Computed values

PET-OMat-S (machine-learned potential) run on ScCuOTe in Pmm2, neutral Cu_i center, supercell size: 32 atoms, reference: pure elements finished: E_f = 0.8 eV
r2SCAN run on Zr3Si3N8 in R3, neutral V_N center (next to 2 Si), supercell size: 28 atoms, reference: pure elements finished: E_f = 3.8 eV
LDA run on Ta3NbSe8 in P-6m2, neutral Nb_Ta center (site 1 of 2), supercell size: 36 atoms, reference: pure elements (remark: doubtful: it includes the strain energy of another functional's geometry) finished: E_f = -0.3 eV
PET-OMAD-S (machine-learned potential) run on NbWS3Se in P3m1, neutral W_Se center, supercell size: 24 atoms, reference: pure elements (remark: doubtful: it includes the strain energy of another functional's geometry) finished: E_f = 4.3 eV
PET-MAD-S 1.6 (machine-learned potential) run on Ta2PdSe6 in C2/m, neutral Se vacancy (site 3 of 3), 27-atom cell, from the pure elements (remark: doubtful: it includes the strain energy of another functional's geometry) finished: E_f = 2.4 eV
r2SCAN run on Cd8S7Se in Cmmm, neutral V_S center (site 3 of 3), supercell size: 32 atoms, reference: pure elements finished: E_f = 2.6 eV
PBEsol run on In2GaPAs2 in P-4m2, neutral O_i center, supercell size: 24 atoms, reference: pure elements finished: E_f = -1.8 eV
PBE+D3(BJ) run on Au5Cd8 in I-43m, neutral Au vacancy (12-fold site), 26-atom cell, Cd-rich (remark: doubtful: it includes the strain energy of another functional's geometry) finished: E_f = 0.4 eV
PBE run on Ba2NbSnO6 in P4/mmm, neutral V_O center (next to 2 Sn), supercell size: 30 atoms, reference: pure elements finished: E_f = 2.8 eV
PBEsol run on MgMn4O6 in P-1, neutral V_O center (site 3 of 3), supercell size: 33 atoms, reference: pure elements finished: E_f = 4.4 eV
PBEsol run on Pb2SSe in R-3m, neutral Pb_i center, supercell size: 28 atoms, reference: pure elements (remark: doubtful: it includes the strain energy of another functional's geometry) finished: E_f = 2.1 eV
PBEsol run on alpha-Ga4GeO8, neutral V_O center (next to 4 Ga), supercell size: 26 atoms, reference: pure elements finished: E_f = 4.6 eV
PBE run on Ge3Si3N8 in P-6, neutral Ge_i center, supercell size: 28 atoms, reference: pure elements (remark: doubtful: it includes the strain energy of another functional's geometry) finished: E_f = 5.2 eV
PBEsol run on Ag2BiO3 in Pc, neutral Bi vacancy (site 2 of 2), 24-atom cell, from the pure elements finished: E_f = 4.9 eV
SevenNet-0 (machine-learned potential) run on InGaO3 in R3c, neutral V_In center, supercell size: 40 atoms, reference: pure elements finished: E_f = 8.0 eV
MACE-MPA-0 (machine-learned potential) run on TiWAl6 in C2/m, neutral Ti_Al center (next to 8 Al, 2 Ti and 2 W), supercell size: 24 atoms, reference: pure elements finished: E_f = 0.3 eV
PBE run on SrTiO3 in Amm2, neutral Ti vacancy, 30-atom cell, from the pure elements (remark: doubtful: it includes the strain energy of another functional's geometry) finished: E_f = 14.8 eV
PBEsol run on HfZr2TiSi4 in Pm, neutral V_Hf center, supercell size: 32 atoms, reference: pure elements finished: E_f = 3.9 eV
rSCAN run on BiScAl2O6 in R3, neutral Li interstitial, 40-atom cell, from the pure elements (remark: doubtful: it includes the strain energy of another functional's geometry) finished: E_f = 2.3 eV
r2SCAN run on TiP in Fm-3m, neutral V_P center, supercell size: 32 atoms, chemical potential limit: P-rich finished: E_f = 2.2 eV
PBEsol run on CaGa2S4 in Cccm, neutral Ga-on-Ca antisite, 28-atom cell, from the pure elements finished: E_f = 4.9 eV
r2SCAN run on hexagonal LaCl3, neutral V_Cl center, supercell size: 24 atoms, chemical potential limit: La-rich finished: E_f = 0.5 eV
PBE run on Li4CuCoO4 in P2/m, neutral Cu_Co center, supercell size: 40 atoms, reference: pure elements (remark: doubtful) finished: E_f = 0.3 eV
PET-OMat-S (machine-learned potential) run on InGaAsSb in Pmm2, neutral As-on-Sb antisite, 32-atom cell, from the pure elements finished: E_f = -0.3 eV